CaNb4Pd2 [P42/mnm, no. 136] / r²SCAN / net spin moment 0.00 Bohr magnetons per atom
MnInO3 [Cc] / r²SCAN / net spin moment 0.80 Bohr magnetons per atom
AgTaSb2Te6 [P-1, no. 2] / r²SCAN+rVV10 / net spin moment 0.00 Bohr magnetons per atom
La2MgNiO5 [Pnma] / r²SCAN+U / net spin moment 0.00 Bohr magnetons per atom
Fe5Pd [P4/mmm, no. 123] / r²SCAN (remark: the magnetic order is undecided) / net spin moment 2.32 Bohr magnetons per atom
Ti5MoC2N4 [R3m] / r²SCAN / net spin moment 0.00 Bohr magnetons per atom
ZrSnSiO6 [Pna21, no. 33] / r²SCAN+rVV10 / net spin moment 0.00 Bohr magnetons per atom
ZnFeAl2Te6 [P2, no. 3] / r²SCAN+rVV10 / net spin moment 0.01 Bohr magnetons per atom